{"compound": "CH3NC(CH3)NCH2 adsorbed on Al/Cu-terminated η2-CuAl(001) (axes b < c < a)", "method": "rev-vdW-DF2", "shortest bond from adsorbate C to surface Al [Å]": 2.06, "shortest bond from adsorbate N to surface Al [Å]": 1.94, "longest C-N bond length within the adsorbate [Å]": 1.47, "C-C bond length within the adsorbate [Å]": 1.51}
{"compound": "CH3CH2CHC adsorbed on Al/Cu-terminated θ-CuAl2(101)", "method": "rev-vdW-DF2", "shortest bond from adsorbate C to surface Al [Å]": 1.99, "shortest bond from adsorbate C to surface Cu [Å]": 2.10, "longest C-C bond length within the adsorbate [Å]": 1.53}